With DD-PBE0 on HSE06 geometries, we obtain for a carbon substitutional on nitrogen adjacent to a magnesium substitutional on aluminum in wurtzite AlN (charge +1, spin 1/2, about C1 symmetry, nucleus: Mg with 3 N at 1.99 to 2.05 Å and 1 C at 2.37 Å, part of the defect, 2.37 Å from the atom with the most spin) (remark: this charge is never the stable one) a quadrupole coupling eQVzz/h of ²⁵Mg of 16.0 MHz and a net spin on the atom (in its Voronoi cell) of 0.042 electrons.

Calculations on Cu on Si's site in Si2N2O (Cmc21) (net spin 4 μB at charge +1 and 3 μB at charge 0) with HISS (remark: such values missed their lab check) yield an emission width at 0 K (electron capture at charge +1) of 0.63 eV.

With HSE06, we obtain for a fluorine substitutional on oxygen adjacent to an indium substitutional on tin in rutile SnO2 (lowest-energy structure taken separately for each charge) (remark: the supercell may bias an open shell's anisotropy; not checked against measurements) a transition level above the valence band top at a hydrostatic volume change of -1.5% (+1/0) of 0.230 eV, a transition level above the valence band top at a hydrostatic volume change of +1.5% (+1/0) of 0.271 eV, a transition level above the valence band top at -2% biaxial strain in the (001) plane (+1/0) of 0.235 eV, a transition level above the valence band top at +2% biaxial strain in the (001) plane (+1/0) of 0.279 eV, a transition level above the valence band top at -1% strain under uniaxial stress along [100] (+1/0) of 0.250 eV and a transition level above the valence band top at +1% strain under uniaxial stress along [100] (+1/0) of 0.256 eV.

With PBE0-D3(BJ)/SMD//B3LYP-D4, we obtain for the aqueous cleavage of the B-O bond of B(OH)2-OPO(OH)2 (a cluster model of borophosphosilicate glass) by water (helped by H3PO4) (3 added explicit waters, c(etchant) = 1 mol/L, along the associative path) (remark: this method missed its lab check; the change with temperature is unreliable) a log10 of the Eyring rate per bond in s⁻¹ (80 °C, 1 mol/L of etchant) of 7.6.